r2SCAN predicts that MgLaAgPb2 [I-4m2] has an E<sub>form</sub> of -0.4 eV atom⁻¹.